{"compound": "HfTa2WO10", "space_group": "P4", "system": "at 10 GPa", "method": "PBEsol", "strong-absorption edge at α = 10 × 10⁴ cm⁻¹ [eV]": 3.659, "power reflection coefficient at 589 nm [%]": 19.00, "optical constant n at 589 nm": 2.546, "k at 589 nm": 0.002, "optical constant n at 193 nm": 2.072}
{"compound": "Ga2Al4P5As", "space_group": "P3m1", "system": "-4.5% biaxial strain in the (0001) plane, other dimensions held", "method": "HSE06", "strong-absorption edge at α = 10 × 10⁴ cm⁻¹ [eV]": 4.155, "power reflection coefficient at 589 nm [%]": 23.72, "optical constant n at 589 nm": 2.899, "k at 589 nm": 0.000, "optical constant n at 193 nm": 2.529, "k at 193 nm": 3.171}